First-principles data

[WC] NiO (Fm-3m) (remark: not the ground state): magnetic moment = 0.79 Bohr magnetons per atom
[GGA-PBEsol] Np1 Pd2 Si2 (I4/mmm), +2.4% biaxial strain in the (110) plane (remark: not the ground state): lattice constant a = 4.010 Å, lattice parameter c = 10.49 Å, D_calc = 9.976 g/cm3, mean NN distance = 2.529 Å, shortest center-to-vertex distance in the Si coordination polyhedron = 2.349 Å, maximum distance from Si to its first-shell neighbors = 2.473 Å
[MS2] Al1 Ga1 Ni2 (Fm-3m): near-Fermi-level density of states (DOS, window half-width ≈ 0.2 eV) = 0.425 states/eV per atom, average Fermi velocity = 7.141 10⁵ m/s
[PET-MAD-S 1.6+D3(BJ) (machine-learned potential)] Cd1 Hg3 Se4 (R3m): bulk modulus B_0 = 49 GPa
[r2SCAN+D3(BJ)] Nb1 Se6 Sn2 (C2/m): shortest center-to-vertex distance in the Nb coordination polyhedron = 2.595 Å, maximum distance from Nb to its first-shell neighbors = 2.625 Å
[r²SCAN] Co2 Ru1 Ta1 (P4/mmm), +2.4% uniaxial strain along [100]: near-Fermi-level density of states (DOS, window half-width ≈ 0.2 eV) = 0.906 states/eV per atom, average Fermi velocity = 3.408 10⁵ m/s, E_strained − E_unstrained = 4.811 meV atom⁻¹, uniaxial stress (tension positive) = 5.234 GPa
[EAM (force field)] Ag2 Cu7 (Immm): atomic volume = 13.4 Å^3/atom
[LDA] Bi1 C2 Hf4 In1 (P-6m2), on the lattice of Hf4InC2Sb: near-Fermi-level density of states (DOS, window half-width ≈ 0.2 eV) = 0.288 states/eV per atom
[rev-vdW-DF2] Ag1 Au1 Cu3 In1 (P-3m1), P-3m1 order with 100% unlike pairs (remark: doubtful: it includes the strain energy of another functional's geometry): energy difference ΔE with respect to the P3m1 ordered configuration = 4.247 meV atom⁻¹
[vdW-DF3-opt1] NiCo2Si2 (Pmma): atomic volume = 11.3 Å^3/atom
[GGA-PBEsol] Fe1 In1 Rh2 (P4/mmm), P4/mmm order with 33% unlike pairs: D_calc = 10.70 g/cm3, mean NN distance = 2.632 Å
[r²SCAN] Ca3 O6 W1 (P21/c), +1% biaxial strain in the (100) plane: electron band mass = 1.18 m_e
[GGA-PBEsol] ZrTi3B2 (P-1): ΔE_f = -0.53 eV per atom
[M11-L] Ba1 Cu2 Ni1 (R3m): near-Fermi-level density of states (DOS, window half-width ≈ 0.2 eV) = 0.679 states/eV per atom, average Fermi velocity = 3.828 10⁵ m/s
[vdW-DF-cx+U] Sc2NiVO6 (R3): theoretical E_g = 0.00 eV
[GGA-PBEsol] FeSi-type ZrSb: bulk modulus B_0 = 116 GPa